Simulation summary

When a fluorine–germanium defect pair (FC–GeSi) in 4H-SiC (4H polytype, charge 0, spin 1/2, on the hexagonal site of Si and the quasi-cubic site of C, about C1 symmetry, nucleus: C with 4 Si at 1.83 to 1.88 Å, 1.83 Å from the atom with the most spin) is calculated with r2SCAN on HSE06 geometries, the ∫(ρ↑ − ρ↓) dV over the atom's Voronoi cell is 0.032 electrons. When a fluorine–yttrium defect pair (FO–YHf) in monoclinic HfO2 (No. 14) (charge -1, spin 1/2, on the O site with 3 Hf at a mean 2.08 Å, about C1 symmetry, nucleus: Hf with 7 O at 2.04 to 2.26 Å, 5.65 Å from the atom with the most spin) is calculated with DD-PBE0 on HSE06 geometries, the ∫(ρ↑ − ρ↓) dV over the atom's Voronoi cell is 0.011 electrons.